Computed values

## Al₃Pt (R3̄m)
DFT (PBEsol) results
formation enthalpy: -0.41 eV per atom

## PbSnSi₆ (R3m)
RPBE results
formation enthalpy: 0.22 eV per atom